Computed values

r2SCAN predicts that NiAuTe2 (P-3m1) (no spin) has a shear elastic modulus of 15 GPa and a Young's modulus (Y) of 42 GPa.